Calculated properties

Compound  Symmetry  System  Theory  Remark  Result
orthorhombic Cr1 Ni3  Pmmm  -  DFT-PBEsol  -  bulk modulus 245 GPa
tetragonal Ge4 Hf1 Ta4 Ti1 Zr2  P4mm  uniaxially strained by +2% along [100]  HSEsol  -  calculated energy gap 0.00 eV
trigonal Au1 Bi1 Pb1  P3m1  (0001) biaxial strain, ε = -1%  DFT-r2SCAN  doubtful  total energy per atom referenced to zero strain 1.076 meV/atom
Mo2Ru3  P3m1  +0.75% uniaxial strain along [0001]  DFT-r2SCAN  -  unit cell dimension a 2.740 Å; lattice parameter c 22.25 Å; crystal density 11.36 g/cm^3; average nearest-neighbor distance 2.692 Å; shortest Mo–neighbor distance in the first coordination shell 2.686 Å; longest center-to-vertex distance in the Mo coordination polyhedron 2.961 Å
monoclinic Bi1 In2 Lu1 Te4  P2/m  in the unit cell of LaIn2BiTe4  DFT-r2SCAN  -  bulk modulus 24 GPa
Y3PdNiCuSi3  P-6  -2.4% biaxial strain in the (0001) plane  DFT-PBEsol  -  D(E) averaged from about 0.2 eV below to about 0.2 eV above EF 0.390 states/eV per atom; total energy per atom referenced to zero strain 10.12 meV/atom; average in-plane stress (σxx + σyy)/2 (tensile > 0) -4.052 GPa
rhombohedral C3 Sn2 Zr5  R-3m  in the unit cell of Zr5Zn2C3  DFT-HSE06  -  D(E) averaged from about 0.2 eV below to about 0.2 eV above EF 0.237 states/eV per atom
monoclinic Co1 Fe3 Ni2  C2/m  -  DFT-PBEsol  -  average volume per atom 10.8 A^3/atom
orthorhombic Co2 Ta3 V1  Fmm2  -  HISS  -  D(E) averaged from about 0.2 eV below to about 0.2 eV above EF 0.491 states/eV per atom
tetragonal Li2 Mn1 Se4 Si1  I-4  -  r2SCANh  -  net magnetic moment μ 0.00 μB per atom
cubic Cu1 Pt1 Sc1 Sn1  F-43m  -  r2SCAN+D3(BJ)-ATM  -  formation energy per atom -0.73 eV/atom
TaMoSi2C4  P3m1  -  DFT-PBEsol  -  lowest zone-center optical phonon frequency (negative if imaginary) 62.36 cm-1
monoclinic ordered Cd0.8Hg0.2O  C2/m  (001) biaxial strain, ε = +2.4%  AM05  -  calculated energy gap 0.00 eV
orthorhombic Co1 Mo1 Ni2 Si5  Imm2  (100) biaxial strain, ε = +2%  PET-OMat-S (machine-learned potential)  -  average volume per atom 13.9 A^3/atom
tetragonal Fe5 Ni4 Pt4  I4/m  pressure: 4 GPa  DFT-r2SCAN  -  D(E) averaged from about 0.4 eV below to about 0.4 eV above EF 0.764 states/eV per atom; DOS spin polarization near EF -63.05 %; largest local magnetic moment (spin contribution) 3.092 Bohr magnetons
monoclinic Mg1 S3 Si1  C2/c  -  DFT-PBEsol  -  harmonic mean of the directional hole effective masses 1.071 m_e
rhombohedral Er1 Na1 Te2  R-3m  -  DFT-r2SCAN  -  lowest zone-center optical phonon frequency (negative if imaginary) 93.13 cm-1
tetragonal N2 P1 U2  I4/mmm  -  BEEF-vdW  -  net magnetic moment μ 0.60 μB per atom
Pt7Sb  Fm-3m  -  DFT-r2SCAN  -  formation energy per atom -0.10 eV/atom
triclinic C5H12Cl2N4OZn  P-1  pressure: 3 GPa  rVV10  -  average electron effective mass 2.53 m_e
tetragonal Si4 Ta1 Zr5  P4/m  -  BEEF-vdW  -  D(E) averaged from about 0.2 eV below to about 0.2 eV above EF 0.638 states/eV per atom
orthorhombic Si4 Ta1 Ti2 Zr1  Pmmm  -  PET-OMat-S (machine-learned potential)  -  average volume per atom 15.9 A^3/atom
tetragonal Cu1 Mg1 Se4 Zn2  I-42m  uniaxially strained by -1% along [100]  PET-OMat-S (machine-learned potential)  -  total energy per atom referenced to zero strain 0.176 meV/atom; applied uniaxial stress (σ > 0 for tension) -0.254 GPa
trigonal S5 Sn3 Te3 Zr1  P3m1  -  rev-vdW-DF2  -  formation energy per atom -0.56 eV/atom